{"formula": "monoclinic HfO2", "case": "barium substitutional on hafnium (Ba_Hf), charge -1, spin 1/2, about C1 symmetry, nucleus: O with 1 O at 2.04 Å and 4 Hf at 2.12 to 2.75 Å, with the most spin", "xc": "r2SCAN on HSE06 geometries", "remark": "this charge is never the stable one; in a test radical the isotropic part was over 25% off the all-electron value", "¹⁷O A_iso [MHz]": -109, "A_dip(¹⁷O) (A∥ = A_iso + 2A_dip) [MHz]": -83.1}
{"formula": "rutile GeO2", "case": "gallium-silicon pair (Ga_Ge–Si_Ge), charge 0, spin 1/2, about Cs symmetry, nucleus: O with 1 Si at 1.84 Å, 1 Ge at 2.05 Å and 1 Ga at 2.08 Å, with the most spin", "xc": "HSE06", "integrated p spin density inside the atomic PAW sphere [electrons]": 0.642}
{"formula": "polar orthorhombic (Pca21) ZrO2 with Ce on 12.5% of the cation sites", "case": "(111) film at +2% biaxial strain, one quasi-random Zr28Ce4O64 cell, uniform polarization reversal through the tetragonal structure", "xc": "r2SCAN", "remark": "not checked against measurements; probably an upper bound", "ferroelectric switching barrier [meV per formula unit]": 14.9}
{"formula": "ZnSe", "case": "hydrogen-hydrogen pair (H_i–H_i), charge 0, D2d symmetry, local vibrational mode: the highest of 3, mainly a stretch of H-H", "xc": "HSE06 at r2SCAN's lattice", "harmonic frequency calculated in the 64-atom host supercell with one k-point [cm^-1]": 4251}
{"formula": "B2H6 at the clean hexagonal La2O3(0001) surface", "case": "coverage 0.83 per nm², intact", "xc": "r2SCAN+rVV10", "remark": "not checked against measurements; at best metastable, as a reacted form is lower in r2SCAN+rVV10", "adsorbate binding energy E_b (more negative = stronger binding) [eV]": -0.37}
{"formula": "wurtzite GaN", "sg": "P63mc", "case": "Fe on Ga's site next to interstitial Li, charge 0, spin 2, about Cs symmetry, nucleus: Fe with 4 N at 1.97 to 2.15 Å and 1 Li at 2.33 Å, part of the defect and with the most spin", "xc": "PBEsol on HSE06 geometries", "atomic spin population (Voronoi partitioning) [electrons]": 3.388}
{"formula": "the aqueous oxidation of the Ge-Si bond of GeH(SiH3)F-SiH3 (a cluster model of SiGe) by HO2⁻", "case": "3 further explicit waters, etchant at 1 mol/L, multistep oxidation", "xc": "ωB97M-V/SMD//B3LYP-D4", "remark": "this method missed its lab check; no saddle was found, so a constrained structure stands in for it", "electronic energy of the first transition state relative to the separated reactants [kJ/mol]": -32.5}
{"formula": "diffusion of the pair of substitutional Cu and a vacancy on Si sites along the (114)[1-10] symmetric tilt grain boundary in C11b WSi2", "xc": "PBEsol", "remark": "not checked against measurements", "energy change on moving the defect from bulk WSi2 to the boundary (negative if energetically favourable) [eV]": -2.95}
{"formula": "amorphous multicomponent oxide with In, Ga and Zn cations in a mole ratio of 1:4:1", "case": "Ga atom (neighbours O at 1.89, 1.91, 1.99 and 2.06 Å; H at 1.58 Å; nearest metal In at 2.99 Å; 1.58 Å from the defect) at an O vacancy holding one H (charge -1; as H on metal; the missing O was bonded to 2 Ga; nearest metals Ga at 1.9 Å, Ga at 2.3 Å, Zn at 2.6 Å, Ga at 2.9 Å and Zn at 3.0 Å)", "xc": "HSE06 on r2SCAN geometries", "remark": "such values missed their lab check; a learned potential made the glass; metals trap two of the electrons, and in HSE06 such forms are almost never as stable as charge +1", "⁷¹Ga NMR quadrupolar coupling parameter C_Q [MHz]": -20.5, "η_Q": 0.10}
{"formula": "cubic diamond (C)", "case": "boron-silicon pair (B_C–Si_C), charge +1, atom: C with 1 B at 1.53 Å and 3 C at 1.53 to 1.61 Å, 1.5 Å from the defect", "xc": "r2SCAN ΔSCF", "remark": "such values missed their lab check; one k-point can split like atoms by about 0.3 eV; less sure, as charge may have moved towards the hole", "C 1s XPS chemical shift relative to the defect-free host [eV]": 0.40, "screening contribution to the C 1s binding-energy shift with respect to the pristine crystal [eV]": -0.24}
{"formula": "amorphous In-Ga-O with In:Ga = 3:1", "case": "O atom (bonded to 2 In and 1 Ga; 2.59 Å from the defect) at an O vacancy holding one H (charge +1; as H on metal; the missing O was bonded to 3 In and 1 Ga; nearest metals In at 2.0 Å, In at 2.4 Å, Ga at 2.5 Å, In at 2.6 Å and In at 2.8 Å)", "xc": "r2SCAN", "remark": "such values missed their lab check; a learned potential made the glass; includes a lasting rearrangement of the glass", "¹⁷O C_Q [MHz]": 5.16, "η_Q": 0.34}
{"formula": "Sb-doped 2H-MoS2 (P63/mmc) with 1% of S sites substituted (3.7×10²⁰ cm⁻³)", "case": "bulk layered crystal, periodic array of neutral dopants, at the undoped r2SCAN+rVV10 lattice, no spin-orbit coupling", "xc": "TASK on r2SCAN+rVV10 geometries", "remark": "the same calculation in HSE06 missed its lab check", "hole optical mass in the jellium-doped pure host at equal carrier density [m_0]": 0.753, "unscreened plasma energy E_p of the host crystal with the same hole density compensated by jellium instead of dopant ions [eV]": 0.822}
{"formula": "reaction CoCp(CO)2* → Co(CO)2* + (Cp)* on Si-terminated CoSi2(111) precovered with 6.1 Co per nm²", "case": "1.49 nm² cell", "xc": "rev-vdW-DF2", "remark": "DFT didn't follow the whole path", "length of the breaking Co-C bond in the transition state [Å]": 2.79, "ν‡ (magnitude of the imaginary frequency, fixed slab) [cm^-1]": 88, "net charge on the adsorbate at the saddle point (Bader partitioning) [e]": -0.70, "ZPE correction to E_a,fwd [eV]": -0.06}
{"formula": "amorphous GeS2", "case": "reaction Ge-S + H2 → Ge-H + H-S of one molecule with one Ge-S bond, at one 2.22 Å bond picked as typical, with the attacked Ge bonded to 4 S, and the leaving S to 2 Ge at an angle of 106° to the bond", "xc": "transition-state theory on r2SCAN+rVV10", "remark": "not checked against measurements; a learned potential made the glass; may be several orders of magnitude too high; no tunnelling or back reaction", "decadic logarithm of the rate coefficient in s⁻¹ for a molecule in the site neighbouring the bond at 25 °C": -23.7, "log10 of the rate in s⁻¹, normalized per bond, at the equilibrium gas loading for 1 bar and 25 °C": -26.8}
{"formula": "bare monoclinic ZrO2(-111)", "case": "C atom (bonded to H, 2 C and Co; one of 5 alike) of intact adsorbed CoCp(CO)2, coverage 0.75 per nm²", "xc": "HSE06 ΔSCF on r2SCAN+rVV10 geometries", "remark": "its lab check passed, but had no case like this; less sure, as electrons probably drifted into a level that the hole pulls down", "C 1s binding energy (referenced to the vacuum level of the adsorbate-free surface, calibrated to one measured line) [eV]": 289.58}
{"formula": "gaseous TeH(NHtBu)⁺", "case": "doublet, cation of: (tert-butylamido)hydridotellurium", "xc": "ωB97X-D3(BJ)", "remark": "the ion is at best metastable", "net atomic charge of tellurium in the Hirshfeld scheme [e]": 0.58, "Hirshfeld partial charge on the terminal hydrogen bound to the central tellurium [e]": 0.06, "Hirshfeld charge on the tert-butylamido ligand [e]": 0.37, "Hirshfeld ρ_s(Te)": 0.53, "Hirshfeld spin density on the terminal H of the central Te atom": 0.01, "Hirshfeld spin population on the tert-butylamido ligand": 0.46}
{"formula": "reaction Ir(CO)2* → Ir(CO)* + CO* on Si-terminated IrSi(011) (axes b < a < c) precovered with 15.3 Si per nm²", "case": "1.57 nm² cell", "xc": "harmonic transition-state theory on optB88-vdW//rev-vdW-DF2", "remark": "the same calculation in rev-vdW-DF2 missed its lab check on clean surfaces' barriers; the surface itself rearranges; the layer rearranges into a lower form than its reference; an adsorbed state may be short-lived; the barrier may be too high, as the path starts above the reactants' lowest state; the layer is metastable", "log10 of the rate constant of the forward reaction in s⁻¹ at 200 °C": 1.6, "log10 of the rate constant of the forward reaction in s⁻¹ at 300 °C": 3.5, "log10 of the rate constant of the forward reaction in s⁻¹ at 400 °C": 4.8, "log10 of the reverse rate constant in s⁻¹ at 300 °C, per site at unit coverages": 5.9}
{"formula": "reaction ZrCpCl3(g) + 2 SiH3N(CH3)2(g) → ZrSi2(s) + CpH(g) + 2 CH3NCH2(g) + 2 H2(g) + 3 HCl(g)", "xc": "RPBE//rev-vdW-DF2", "remark": "this method missed its lab check, putting depositions too far uphill", "ΔE_rxn (electronic) [eV]": 5.76, "reaction free energy at 200 °C with each gas at 1 bar [eV]": 2.35, "reaction free energy at 300 °C with each gas at 1 bar [eV]": 1.73, "reaction free energy at 400 °C with each gas at 1 bar [eV]": 1.11}
{"formula": "Cl adsorbed on clean GaAs(110), coverage 3.0 nm⁻²", "case": "1.35 nm² cell", "xc": "r2SCAN+rVV10", "remark": "a rebuilt layer, which a real surface needn't reach", "average Bader atomic charge before the modification, for lifted surface Ga bonded to 2 of the added Cl [e]": 0.68, "average Bader atomic charge after the modification, for lifted surface Ga bonded to 2 of the added Cl [e]": 1.12, "mean intact Ga–As back-bond length prior to modification for a raised surface Ga atom that binds 2 added Cl [Å]": 2.417, "d_avg of uncleaved gallium–arsenic back bonds once the surface is modified (lifted surface Ga carrying 2 added Cl) [Å]": 2.475}
{"formula": "WC", "sg": "P-6m2", "case": "antimony substitutional on carbon (Sb_C), rich limits set by the pure elements or spontaneous vacancies, ignoring other compounds", "xc": "optB86b-vdW on r2SCAN geometries", "remark": "not checked against measurements", "Sb impurity formation energy in the W-rich limit, referenced to bulk Sb [eV]": 8.19, "Sb impurity formation energy in the C-rich limit, referenced to bulk Sb [eV]": 8.68}
{"formula": "reduced-density amorphous InGaZnO4 (ρ = 5.53 g cm⁻³)", "case": "O atom (of those within 4 Å) whose 1s level changes most at an O vacancy (charge 0)", "xc": "r2SCAN with a full core hole", "remark": "such values missed their lab check; a learned potential made the glass; some sites may ionize in a larger cell; some sites include a lasting rearrangement of the glass", "O K-edge onset (σ = 0.25 Mb, 1 eV broadening, calibrated to expt. ZnO peak, avg. of 32 sites) [eV]": 531.89, "lowest O K-edge XAS onset energy among 32 sites (at a cross section of 0.25 Mb, broadened by 1 eV, aligned to the experimental ZnO peak) [eV]": 530.92, "highest O K-edge XAS onset energy among 32 sites (at a cross section of 0.25 Mb, broadened by 1 eV, aligned to the experimental ZnO peak) [eV]": 532.77, "1σ width of the distribution of O K-edge absorption onset energies over 32 sites [eV]": 0.50, "onset energy of oxygen K-shell absorption (0.25 Mb crossing, 1 eV spectral broadening, calibrated with the measured ZnO peak, average of the 5 atoms with bonds to 2 Ga and 1 Zn) [eV]": 532.36, "onset energy of oxygen K-shell absorption (0.25 Mb crossing, 1 eV spectral broadening, calibrated with the measured ZnO peak, average of the 5 atoms with bonds to 2 In and 1 Ga) [eV]": 531.51}
{"formula": "amorphous SiO2 with a surface OH density of 4.1 nm⁻²", "case": "band of the Si-O stretch of OH bonded to Hf and Si (one mode per cell) at the reacting site after the step O-H* + (O)2Hf(NEtMe)2* → (O)3Hf(NEtMe)* + HNEtMe (earlier: Hf(NEtMe)4 binds at O-H and loses NEtMe as HNEtMe, then the grafted group loses NEtMe as HNEtMe to another O-H), 1.5 nm² cell", "xc": "rev-vdW-DF2", "remark": "one small patch, and a learned potential made the glass; the product may have lower forms", "average bond length for the stretching mode [Å]": 1.670}
{"formula": "Rh(EtCp)(chd)/H2O thermal ALD process for Rh on Rh(211)", "case": "doses: 10 Pa for 2 s then 100 Pa for 10 s, with 5 s purges, chd: 1,3-cyclohexadiene", "xc": "a mean-field microkinetic model on optB88-vdW//rev-vdW-DF2 (worse than guessing on published processes)", "remark": "this model missed its lab check; every site acts as a step edge in the model; the precursor already loosens a ligand as it lands; the model has no sink for the precursor's carbon, so any that stays limits growth; no growth of Rh, with solid C favoured; that may be false, as this functional puts deposition too far uphill", "net growth per cycle (GPC) of Rh at 100 °C [atoms/nm²]": 0.00, "net growth per cycle (GPC) of Rh at 200 °C [atoms/nm²]": 0.00}
{"formula": "amorphous In-Zn-O with In:Zn = 1:5", "case": "O atom (bonded to 2 In and 2 Zn; 2.79 Å from the defect) at an O vacancy holding two H (charge +2; as one H on metal and a hydroxyl; the missing O was bonded to 2 In and 2 Zn; nearest metals Zn at 1.8 Å, In at 2.4 Å, In at 2.4 Å, Zn at 2.8 Å and Zn at 3.6 Å)", "xc": "r2SCAN", "remark": "not checked against measurements; a learned potential made the glass; without the cell's charged background, about 0.2 eV higher per unit of positive charge; with the core hole its sign may differ", "O 1s BE shift (initial state only) vs. mean O BE of the defect-free film [eV]": -0.14, "initial-state O 1s core-level binding energy shift relative to the same atom in the defect-free structure [eV]": 0.03}
{"formula": "gaseous GeMe(OMe)3", "case": "name: trimethoxy(methyl)germane", "xc": "binary-encounter-Bethe (BEB) theory on G0W0 levels//ωB97X-D3(BJ)", "remark": "not checked against measurements", "total electron ionization cross section at 12 eV [Å²]": 0.459, "total electron ionization cross section at 15 eV [Å²]": 2.03, "total electron ionization cross section at 20 eV [Å²]": 6.39, "total electron ionization cross section at 30 eV [Å²]": 13.1, "total electron ionization cross section at 50 eV [Å²]": 19.0, "total electron ionization cross section at 70 eV [Å²]": 20.5}
{"formula": "the aqueous conversion of [Ca(C2H4NO2)(OH)(H2O)5] (capped trigonal prismatic, singlet, ligand bound by 1 carboxyl O) to [Ca(C2H4NO2)(OH)(H2O)4] (capped trigonal prismatic, singlet, ligand bound by 1 amine N and 1 carboxyl O)", "case": "balanced by liquid water; ligand, in any protonation state: glycinate", "xc": "LC-ωPBE-D3(BJ)/SMD//B3LYP-D4 with no outer waters", "remark": "not checked against measurements", "standard-state Gibbs free energy change (25 °C) [kJ/mol]": -9.8}
{"formula": "transition state for cleaving the Ti-O bond of the Ti(OH)3-OTi(OH)3 cluster model of TiO2 with water in aqueous solution", "case": "1 further explicit water, in pure water, hydrolysis; at this point: Ti-O breaks", "xc": "ωB97M-V/SMD//B3LYP-D4", "Ti-O Wiberg bond order (bond to the leaving group)": 0.05, "IAO-derived charge of the titanium center [e]": 1.53, "IAO atomic charge on the departing O atom [e]": -0.82}
{"formula": "OsAl", "sg": "Pm-3m", "case": "vacancy-assisted rhodium migration, on Os's site, paired with a vacancy of Os", "xc": "r2SCAN", "Q_Bader(Rh), lowest-energy state [e]": -1.91, "Rh magnetic moment in the lowest-energy configuration [μB]": 0, "ground-state relaxation volume [Å^3]": -2.2, "minimum Rh-Al distance in the ground state [Å]": 2.59, "minimum Rh-Os distance in the ground state [Å]": 2.99}
{"formula": "cubic In2O3", "case": "molybdenum-fluorine pair (Mo_In–F_i), charge +1, spin 1/2, on the In site with 6 O at a mean 2.19 Å, about C1 symmetry, nucleus: In with 6 O at 2.13 to 2.22 Å, 3.42 Å from the atom with the most spin", "xc": "HSE06", "¹¹⁵In nuclear quadrupole coupling constant [MHz]": 192, "quadrupolar asymmetry parameter η_Q": 0.46, "atomic spin population (Voronoi partitioning) [electrons]": 0.005, "s-orbital spin population in the atom's PAW sphere [electrons]": 0.005, "integrated p spin density inside the atomic PAW sphere [electrons]": 0.002}
{"formula": "amorphous HfO2 on monolayer MoS2", "case": "Hf atom (bonded to 6 O at 2.07 to 2.21 Å; 2.1 Å from the defect's centre; 5.3 Å into the amorphous HfO2 from the interface) at an O vacancy (charge 0; 5.1 Å into the amorphous HfO2 from the interface) in a stack", "xc": "PBEsol ΔSCF on HSE06+D3(BJ) geometries", "remark": "atoms' shifts narrowly missed their lab check; one small model of the interface; the frozen core made Hf's shifts 21% too large in test molecules", "Hf 4f BE shift (reference: mean peak position inside the amorphous HfO2, defect absent) [eV]": -0.67, "initial-state contribution to the Hf 4f core-level shift relative to the mean line position inside defect-free amorphous HfO2 [eV]": -0.26, "final-state relaxation component of the hafnium 4f photoemission shift from the average line inside the amorphous HfO2 before the defect is introduced [eV]": -0.41}
{"formula": "polar orthorhombic (Pca21) Hf0.5Zr0.5O2 with Sn on 6.25% of the cation sites", "case": "clamped to the polar phase's (111) plane at -2% biaxial strain, in its own lowest orientation, one quasi-random Hf15Zr15Sn2O64 cell", "xc": "LDA", "remark": "not checked against measurements", "shortest axis of the pseudocubic unit cell [Å]": 4.965, "intermediate pseudocubic lattice constant [Å]": 4.977, "largest pseudocubic lattice parameter [Å]": 5.155}
{"formula": "pristine wurtzite ZnO(10-10)", "case": "etch step *ZnF + HF(g) → *ZnF-F + H (on 1 O), where F is shared with Zn (HF splitting its H-F bond; once the site has reacted with 1 HF), 1.34 nm² cell", "xc": "r2SCAN+rVV10", "new Zn-F bond length in the product [Å]": 2.05}